Computed values

TiAlN2 (space group I41/amd), I trapped at a vacancy of N, I next to 3 Al and 3 Ti and 10 N
functional: RPBE on rescaled r2SCAN geometries
remark: not checked against measurements; the small cell strains the interstitial, raising its energy; the small cell strains the trapped impurity, raising its energy
interstitial I–vacancy binding energy without zero-point correction (positive = attractive): 5.22 eV
E_b(I–vacancy) for interstitial I (positive = bound, incl. r²SCAN ZPE): 5.21 eV